According to LDA, the (110) face of Sr2Zr3O8 in C2/m (film 16.9 angstroms in thickness) has a theoretical energy gap of 3.7 eV.
At the HSE level, the (110) face of Pt3Ni in Pmmm (film 4.4 angstroms in thickness) shows a theoretical energy gap of 0.0 eV.
According to GGA-PBEsol, the (11-20) face of Cr4ZnC2P in P-6m2 (film 4.3 angstroms in thickness) has a theoretical energy gap of 0.0 eV.
According to TASK, the (10-10) face of Ca2Pd3Sb in P63/mmc (film 14.5 angstroms in thickness) has a theoretical energy gap of 0.0 eV.
According to HSE12, the (10-11) surface of In3Se2 in R-3m (10.5 Å film) has a theoretical energy gap of 0.0 eV.
According to HSE03, a (110) thin film of Y3Pt2Ni (t_film ≈ 12 Å, surface ∥ parent {110}_cubic, outermost Pt → Co) has a theoretical energy gap of 0.0 eV.
According to HSE, a (110) thin film of Nb5Pd4As4 (around 7 angstroms thick, outermost palladium swapped out for nickel) has a theoretical energy gap of 0.0 eV.
According to HSE12s, the (110) surface of Pd2Au6Al in C2/m (5.8 Å film) has a theoretical energy gap of 0.0 eV.